- Dy3NiSi2 [Pnma]: DFT (r2SCAN) volume 21.6 Å³ per atom
- Pd₂PtCd [Cmmm]: DFT (r2SCAN) electrons per atom (filled shells, Pd 4d) 9.4, band centre from the Fermi level (filled shells, Pd 4d) -2.56 eV, electrons per atom (filled shells, Pt 5d) 9.1, band centre from the Fermi level (filled shells, Pt 5d) -2.81 eV, electrons per atom (filled shells, Cd 4d) 10, band centre from the Fermi level (filled shells, Cd 4d) -8.94 eV